C14H23NO2 in P-1, #2 by r2SCAN+rVV10 → ΔE(VB1–VB2) 0.12 eV
C8H9N3O in P-1, #2 by r2SCAN+rVV10 → ΔE(VB1–VB2) 0.02 eV
CaZr4(PO4)6 in R-3 by DFT (r2SCAN) → ΔE(VB1–VB2) 0.00 eV
Ca6VN5 in P63/mcm, #193 by DFT (r2SCAN) → ΔE(VB1–VB2) 0.30 eV
NbHTeS in R3m by r2SCAN+rVV10 → ΔE(VB1–VB2) 0.35 eV
Ba2ZnBiSb in Cmc21, #36 by r2SCAN+rVV10 → ΔE(VB1–VB2) 0.08 eV
BaZn3(BO3)2F2 in P-3 by DFT (r2SCAN) → ΔE(VB1–VB2) 0.00 eV
Li3Mg2F7 in Cmc21, #36 by DFT (r2SCAN) → ΔE(VB1–VB2) 0.00 eV
CsSrAsS4 in P21/m, #11 by r2SCAN+rVV10 → ΔE(VB1–VB2) 0.03 eV
ordered Hg0.25Zn0.75Te in Pmn21, #31 by r2SCAN+rVV10 → ΔE(VB1–VB2) 0.00 eV
CaSi7N10 in Pc, #7 by DFT (r2SCAN) → ΔE(VB1–VB2) 0.00 eV
BaAg2SiO4 in I222, #23 by DFT (r2SCAN) → ΔE(VB1–VB2) 1.07 eV